Computed values

## rhombohedral PdGeTe3 [R-3m]
r2SCAN+rVV10 results
incompressibility: 42 GPa

## tetragonal thallium nickel sulfide (TlNi2S2) [I4/mmm]
DFT (r2SCAN) results
crystallographic density Dx: 6.98 g cm⁻³
ΔE vs. competing phases: 58 meV per atom
cohesive energy: 3.83 eV per atom
density of states at the Fermi level: 0.76 per eV per atom

## Hf6Pd16Ga7 [Fm-3m]
DFT (r2SCAN) results
modulus of rigidity: 57 GPa
Young's modulus: 154 GPa

## trigonal FrAc2SbTe2 [P-3m1]
r2SCAN+D4 results
ΔHf: -1.64 eV per atom

## monoclinic LiSrCaMg2AlN4 [P2/m]
DFT (r2SCAN) results
crystallographic density Dx: 3.43 g cm⁻³
ΔE vs. competing phases: 22 meV per atom
cohesive energy: 4.20 eV per atom

## YTiGe [P4/nmm], (001) surface
DFT (r2SCAN) results
r2SCAN E_ads(CH4, molecular): -0.13 eV

## orthorhombic In2SiSe4 [I222]
r2SCAN+rVV10 results
crystallographic density Dx: 4.73 g cm⁻³
ΔE vs. competing phases: 99 meV per atom
cohesive energy: 3.52 eV per atom

## Mg3Rh4Hg2H [I4/mmm]
DFT (r2SCAN) results
theoretical energy band gap: 0.00 eV

## orthorhombic tantalum aluminum silicide (TaAlSi) [Fdd2], slab: large
DFT (r2SCAN) results
DFT-r2SCAN adsorption energy of atomic hydrogen: -0.76 eV

## rhombohedral beryllium hafnium chloride (BeHf6Cl12) [R-3]
r2SCAN+rVV10 results
crystallographic density Dx: 5.88 g cm⁻³
cohesive energy: 5.00 eV per atom

## orthorhombic barium copper selenide (BaCu4Se3) [Cmcm]
DFT (r2SCAN) results
crystallographic density Dx: 6.52 g cm⁻³
ΔE vs. competing phases: 9 meV per atom
cohesive energy: 3.86 eV per atom

## tetragonal NaLa10Ru4Rh6Si10 [I4/mmm], spin polarisation off
DFT (r2SCAN) results
ΔHf: -0.90 eV per atom

## Sr10Al4Si6O [Immm]
DFT (r2SCAN) results
incompressibility: 44 GPa

## triclinic Sr16AcBi8Sc7O48 [P-1]
DFT (r2SCAN) results
net magnetic moment μ: 0.00 μB/atom

## cubic lanthanum manganese oxide (La2Mn2O7) [Fd-3m]
a learned potential, on a structure that the potential relaxed and DFT didn't results
volume after relaxation with a machine-learning interatomic potential instead of DFT: 12.22 A^3/atom
MLIP formation energy (MLIP-relaxed structure, no DFT relaxation): -2.738 eV per atom
MLIP energy above competing phases (MLIP-relaxed structure, no DFT relaxation): 93 meV per atom

## trigonal Hf7B10N2 [P-3m1]
DFT (r2SCAN) results
crystallographic density Dx: 11.81 g cm⁻³
ΔE vs. competing phases: 12 meV per atom
cohesive energy: 7.34 eV per atom
density of states at the Fermi level: 0.12 per eV per atom

## monoclinic copper aluminum fluoride (CuAlF4) [P21/c]
DFT (r2SCAN) results
incompressibility: 27 GPa

## triclinic La3CmW6O24 [P1]
DFT (r2SCAN) results
remark: the magnetic order is undecided
maximum local magnetic moment: 6.45 μB
magnetization: 0.16 T
energetic preference for ferromagnetism over the lowest-lying alternative ordering: 0.0 meV per magnetic atom

## orthorhombic K3Cu2GeP3 [Cmcm]
DFT (r2SCAN) results
net magnetic moment μ: 0.00 μB/atom

## rhombohedral Ca3Y3ScAl6Sn3O24 [R-3c]
hybrid DFT (HSE06) results
theoretical energy band gap: 4.94 eV

## tetragonal zirconium nickel silicide (ZrNiSi2) [P4/nmm], (1 0 2)-oriented surface
DFT (r2SCAN) results
surface formation energy: 1.73 J m⁻²

## rhombohedral cobalt aluminum vanadium oxide (CoAl2VO6) [R3], (0001)-oriented surface
DFT (r2SCAN) results
remark: may be polar
surface formation energy: 1.31 J m⁻²

## monoclinic W9TeO30 [P21/m], spin polarisation off
hybrid DFT (HSE06) results
ΔHf: -1.97 eV per atom

## orthorhombic tantalum palladium telluride (Ta6PdTe) [Cmcm]
DFT (r2SCAN) results
ΔHf: -0.14 eV per atom